Computed values

a mean-field microkinetic model on rev-vdW-DF2 (worse than guessing on published processes) predicts that two-step rhodium thermal ALD on a Rh(111) substrate with a Rh(hfacac)(CO)₂–O₂ pulse sequence (doses: 10 Pa for 2 s then 100 Pa for 10 s, with 5 s purges, hfac: hexafluoroacetylacetonate) (remark: this model missed its lab check; the model has no sink for the precursor's carbon, so any that stays limits growth; self-limited growth) has a net Rh growth per cycle (400 °C) of 4.8 atoms/nm².